Simulation summary

DD-RSH-CAM, as a correction to r²SCAN predicts that monoclinic Mg3SeS2 (010) (space group Cc, no. 9) (atoms: as cut) has an ionisation energy (DD-RSH-CAM) of 6.54 eV and a DD-RSH-CAM electron affinity of 1.46 eV.